Simulation summary

CuAl2 (110)/SiO2 (101) [I-42d] interface | r2SCAN+rVV10 | minimum interfacial distance: 1.86 Å
Cu3VS4 (100)/cubic C (100) interface | r2SCAN+rVV10 | minimum interfacial distance: 1.73 Å